CoKNi$_2$O$_6$(001) slab (C2/m, monoclinic), NM calculation
functional: r2SCAN+U
surface energy: 0.4 J/m²

Al$_2$GaOs (P4$_2$/mnm, tetragonal)
functional: r2SCAN
density: 7.37 g/cm³
energy above competing phases: 41 meV/atom
cohesive energy: 4.97 eV/atom

Cs$_2$GeO$_4$Sr (P2$_1$/m, monoclinic)
functional: r2SCAN
magnetic moment: 0.0 μB per atom

LiTiZn$_2$(331) slab (Fm$\bar{3}$m, cubic)
functional: PBEsol
work function: 3.9 eV